Formula & System & Method & Remark & Result \\
\hline
amorphous indium zinc oxide with an atomic In:Zn ratio of 1:3 & Zn atom (bonded to 3 O; to 4 O without the defect; 2.70 Å from the defect) at interstitial H (charge -1; as a hydroxyl; nearest metals Zn at 2.3 Å, Zn at 2.4 Å, In at 2.7 Å, Zn at 2.7 Å and Zn at 2.8 Å) & HSE06 on r2SCAN geometries & such values missed their lab check; a learned potential made the glass; it may ionize in a larger cell; metals trap two of the electrons, and in HSE06 such forms are almost never as stable as charge +1 & zinc-67 quadrupolar coupling C_Q 23.4 MHz \\
the aqueous equilibrium [Si(C6H6O7)(OH)3]⁻ ⇌ [Si(C6H5O7)(OH)3]²⁻ + H⁺ & ligand, in any protonation state: citrate & PBE0-D3(BJ)/SMD//B3LYP-D4 with 12 explicit outer waters & the same calculation in ωB97M-V/SMD missed its lab check; the method's mean absolute error on like measurements is 2.2 log units & acid ionization constant (pK_a) at 25 °C 2.2 \\
Te(SiMe3)2 adsorbed on α-cristobalite SiO2(101) with 4.9 single silanols per nm² & coverage 0.61 × 10¹⁴ cm⁻², molecular state & HSE06-D3//r2SCAN+rVV10 & the same calculation in r2SCAN+rVV10 missed its lab check & E_ads (negative for stable adsorption) -1.05 eV \\
clean RuAl(110) & surface Ru atom (bonded to H, 6 Al and 4 Ru, and to C of the adsorbate; 0.1 Å above the adsorbate-free surface's top heavy atom) beside reacted HCOOH (split into CHO2 (on Al and Ru) and H (on Ru)), surface coverage 1.00 nm⁻² & r2SCAN+rVV10 & other products may be lower & Ru-H bond distance 1.78 angstrom; smallest bond length d(Ru–Al) 2.53 angstrom; maximum bond distance r_max(Ru–Al) 2.74 angstrom; smallest bonded Ru–Ru distance 2.89 angstrom; largest bonded Ru–Ru distance 3.07 angstrom; length of the Ru-C bond to the adsorbed species 2.00 angstrom \\